First-principles data

## Ti<sub>4</sub>Pt<sub>4</sub>Pb<sub>3</sub>Si (space group Amm2, no. 38)
PET-OMAD-S (machine-learned potential) results
Hill shear modulus: 52.78 GPa
polycrystalline Young's modulus (Hill): 140.8 GPa
Poisson's ratio from the Hill-averaged bulk and shear moduli: 0.334
polycrystalline longitudinal sound velocity: 4.277 km s⁻¹
polycrystalline transverse sound velocity: 2.138 km s⁻¹
Debye temperature (elastic): 265.6 K

## BaMg<sub>2</sub>Bi<sub>2</sub>O<sub>8</sub> (space group R-3, no. 148)
GGA-PBEsol results
Hill shear modulus: 26.15 GPa
polycrystalline Young's modulus (Hill): 67.17 GPa
C<sub>11</sub>: 128.2 GPa
C<sub>12</sub>: 61.12 GPa
C<sub>13</sub>: 30.30 GPa

## ordered ZnS<sub>0.5</sub>Te<sub>0.5</sub> (space group P3m1, no. 156)
PET-OMAD-S (machine-learned potential) results
Hill shear modulus: 26.29 GPa
polycrystalline Young's modulus (Hill): 68.67 GPa
C<sub>11</sub>: 98.92 GPa
C<sub>12</sub>: 43.84 GPa
C<sub>13</sub>: 31.81 GPa
C<sub>33</sub>: 118.7 GPa

## antifluorite disodium sulfide
DFT-LDA results
Hill shear modulus: 20.15 GPa
polycrystalline Young's modulus (Hill): 50.40 GPa
C<sub>11</sub>: 61.05 GPa
C<sub>12</sub>: 20.02 GPa
C<sub>44</sub>: 19.91 GPa
experiment: C11 = 81.4 GPa (antifluorite), C12 = 33.4 GPa (antifluorite), C44 = 21.3 GPa (antifluorite)

## MnCoB (space group Ima2)
SevenNet-0 (machine-learned potential) results
Hill shear modulus: 84.24 GPa
polycrystalline Young's modulus (Hill): 220.6 GPa
frequency of the highest optical mode at Γ in the computed cell: 538.8 cm⁻¹
Poisson's ratio from the Hill-averaged bulk and shear moduli: 0.309
polycrystalline longitudinal sound velocity: 6.266 km s⁻¹
polycrystalline transverse sound velocity: 3.294 km s⁻¹

## Zr<sub>2</sub>BTe (space group R-3m, no. 166)
PET-OMat-S (machine-learned potential) results
Hill shear modulus: 70.82 GPa
polycrystalline Young's modulus (Hill): 175.9 GPa
C<sub>11</sub>: 194.1 GPa
C<sub>12</sub>: 63.12 GPa
C<sub>13</sub>: 71.87 GPa
C<sub>33</sub>: 222.2 GPa

## TaRhCo<sub>4</sub> (space group F-43m, no. 216)
r²SCAN results
remark: doubtful
Hill shear modulus: 84.32 GPa
polycrystalline Young's modulus (Hill): 225.7 GPa
C<sub>11</sub>: 339.6 GPa
C<sub>12</sub>: 179.1 GPa
C<sub>44</sub>: 87.15 GPa
Poisson's ratio from the Hill-averaged bulk and shear moduli: 0.338

## Y<sub>2</sub>Cu<sub>2</sub>Sn<sub>2</sub>Se<sub>5</sub>S (space group P1, no. 1)
GGA-PBEsol results
Hill shear modulus: 23.36 GPa
polycrystalline Young's modulus (Hill): 59.33 GPa
frequency of the highest optical mode at Γ in the computed cell: 257.2 cm⁻¹
mixing enthalpy with respect to Ama2 YCuSnS<sub>3</sub> and Ama2 YCuSnSe<sub>3</sub>: 0.847 meV/atom
Poisson's ratio from the Hill-averaged bulk and shear moduli: 0.270
polycrystalline longitudinal sound velocity: 3.527 km s⁻¹

## CsCl-type ScRu
PET-OMAD-S (machine-learned potential) results
Hill shear modulus: 48.82 GPa
polycrystalline Young's modulus (Hill): 131.3 GPa
frequency of the highest optical mode at Γ in the computed cell: 247.7 cm⁻¹
Poisson's ratio from the Hill-averaged bulk and shear moduli: 0.345
polycrystalline longitudinal sound velocity: 5.188 km s⁻¹
polycrystalline transverse sound velocity: 2.525 km s⁻¹
experiment: Young's modulus = 155 GPa (B2)

## Mg<sub>2</sub>Ga<sub>2</sub>O<sub>5</sub> (space group R3m, no. 160)
MACE-MPA-0+D3(BJ) (machine-learned potential) results
Hill shear modulus: 45.60 GPa
polycrystalline Young's modulus (Hill): 124.7 GPa
C<sub>11</sub>: 222.2 GPa
C<sub>12</sub>: 162.7 GPa
C<sub>13</sub>: 98.72 GPa
C<sub>33</sub>: 251.9 GPa

## CaYC<sub>4</sub> (space group Cmmm, no. 65)
PET-OMat-S (machine-learned potential) results
Hill shear modulus: 36.57 GPa
polycrystalline Young's modulus (Hill): 95.80 GPa
Poisson's ratio from the Hill-averaged bulk and shear moduli: 0.310
polycrystalline longitudinal sound velocity: 6.305 km s⁻¹
polycrystalline transverse sound velocity: 3.310 km s⁻¹
Debye temperature (elastic): 450.1 K

## MgCu2S2Se (space group I-4m2)
PET-MAD-S 1.6 (machine-learned potential) results
Hill shear modulus: 17.43 GPa
polycrystalline Young's modulus (Hill): 48.37 GPa
C<sub>11</sub>: 101.6 GPa
C<sub>12</sub>: 48.21 GPa
C<sub>13</sub>: 64.51 GPa
C<sub>33</sub>: 88.48 GPa

## Cu<sub>3</sub>SnTe<sub>4</sub> (space group I-42m, no. 121)
PET-OMAD-S (machine-learned potential) results
Hill shear modulus: 16.12 GPa
polycrystalline Young's modulus (Hill): 44.07 GPa
C<sub>11</sub>: 67.96 GPa
C<sub>12</sub>: 49.18 GPa
C<sub>13</sub>: 48.88 GPa
C<sub>33</sub>: 67.77 GPa

## SrAl2Bi2 (space group P63/mmc)
GGA-PBEsol results
Hill shear modulus: 23.11 GPa
polycrystalline Young's modulus (Hill): 58.29 GPa
C<sub>11</sub>: 74.75 GPa
C<sub>12</sub>: 28.55 GPa
C<sub>13</sub>: 23.86 GPa
C<sub>33</sub>: 65.38 GPa

## ZrGaAl (space group Pmma)
PET-MAD-S 1.6 (machine-learned potential) results
remark: doubtful: it relaxed to a cell whose proportions differ from the given one's by over 8%
Hill shear modulus: 56.11 GPa
polycrystalline Young's modulus (Hill): 143.2 GPa
Poisson's ratio from the Hill-averaged bulk and shear moduli: 0.276
polycrystalline longitudinal sound velocity: 5.561 km s⁻¹
polycrystalline transverse sound velocity: 3.095 km s⁻¹
Debye temperature (elastic): 393.3 K

## VWGe (space group P-62m, no. 189)
PET-OMAD-S (machine-learned potential) results
Hill shear modulus: 73.50 GPa
polycrystalline Young's modulus (Hill): 198.0 GPa
C<sub>11</sub>: 343.4 GPa
C<sub>12</sub>: 200.6 GPa
C<sub>13</sub>: 156.5 GPa
C<sub>33</sub>: 261.7 GPa

## Sr<sub>2</sub>AgZn (space group P4/mmm, no. 123)
MACE-MPA-0 (machine-learned potential) results
Hill shear modulus: 16.09 GPa
polycrystalline Young's modulus (Hill): 39.74 GPa
C<sub>11</sub>: 45.82 GPa
C<sub>12</sub>: 14.73 GPa
C<sub>13</sub>: 15.03 GPa
C<sub>33</sub>: 43.55 GPa

## CsRbZn2Bi2 (space group P-3m1)
GGA-PBEsol results
Hill shear modulus: 13.76 GPa
polycrystalline Young's modulus (Hill): 34.37 GPa
C<sub>11</sub>: 58.58 GPa
C<sub>12</sub>: 25.13 GPa
C<sub>13</sub>: 6.99 GPa
C<sub>33</sub>: 29.41 GPa

## LuInN<sub>2</sub> (space group I4<sub>1</sub>/amd, no. 141)
PET-OMAD-S (machine-learned potential) results
Hill shear modulus: 112.6 GPa
polycrystalline Young's modulus (Hill): 269.6 GPa
C<sub>11</sub>: 231.5 GPa
C<sub>12</sub>: 63.38 GPa
C<sub>13</sub>: 119.5 GPa
C<sub>33</sub>: 308.6 GPa

## Hg<sub>4</sub>ZnSe<sub>2</sub>Te<sub>3</sub> (space group Imm2, no. 44)
Stillinger-Weber (force field) results
Hill shear modulus: 17.02 GPa
polycrystalline Young's modulus (Hill): 45.69 GPa
Poisson's ratio from the Hill-averaged bulk and shear moduli: 0.342
polycrystalline longitudinal sound velocity: 3.029 km s⁻¹
polycrystalline transverse sound velocity: 1.484 km s⁻¹
Debye temperature (elastic): 159.2 K

## Be<sub>2</sub>Mg<sub>2</sub>Se<sub>3</sub>S (space group Cm, no. 8)
GGA-PBEsol results
Hill shear modulus: 27.60 GPa
polycrystalline Young's modulus (Hill): 72.33 GPa
Poisson's ratio from the Hill-averaged bulk and shear moduli: 0.310
polycrystalline longitudinal sound velocity: 5.401 km s⁻¹
polycrystalline transverse sound velocity: 2.833 km s⁻¹

## BaMg<sub>3</sub>O<sub>4</sub> (space group Pm-3m, no. 221)
MACE-MPA-0 (machine-learned potential) results
Hill shear modulus: 52.65 GPa
polycrystalline Young's modulus (Hill): 133.8 GPa
frequency of the highest optical mode at Γ in the computed cell: 536.5 cm⁻¹
Poisson's ratio from the Hill-averaged bulk and shear moduli: 0.270
polycrystalline longitudinal sound velocity: 6.488 km s⁻¹
polycrystalline transverse sound velocity: 3.640 km s⁻¹

## MgBePb<sub>2</sub>P<sub>4</sub> (space group I-4, no. 82)
GGA-PBEsol results
Hill shear modulus: 29.88 GPa
polycrystalline Young's modulus (Hill): 77.03 GPa
C<sub>11</sub>: 82.69 GPa
C<sub>12</sub>: 49.09 GPa
C<sub>13</sub>: 47.32 GPa

## WMo<sub>2</sub>VC<sub>4</sub> (space group Pmm2, no. 25)
SevenNet-l3i5 (machine-learned potential) results
Hill shear modulus: 172.6 GPa
polycrystalline Young's modulus (Hill): 447.0 GPa
Poisson's ratio from the Hill-averaged bulk and shear moduli: 0.295
polycrystalline longitudinal sound velocity: 7.842 km s⁻¹
polycrystalline transverse sound velocity: 4.230 km s⁻¹
Debye temperature (elastic): 647.9 K